crystal, space group, system, theory, remark, summed spin population Σρ(Be) [electrons], summed spin population Σρ(Fe) [electrons], summed spin population Σρ(Ga) [electrons], summed spin population Σρ(N) [electrons]
wurtzite GaN, "P63mc, hexagonal", "Be on the Ga site next to Fe on the Ga site, spin-3 center in the 0 charge state, symmetry close to C1", PBEsol on HSE06 geometries, a state with opposed spins is lower; not HSE06's ground state; not a gapped ground state in this method, 0.02, 3.84, 0.17, 1.96